Computed values

orthorhombic barium copper oxide Ba3Cu2O5 in #71, gap: HSE06, wavelength: 277, period: 76, width: 23, height: 114 by r2SCAN with the gap of HSE06, with independent particles => film's refractive index n at 277 nm 1.81, film's extinction coefficient k at 277 nm 0.46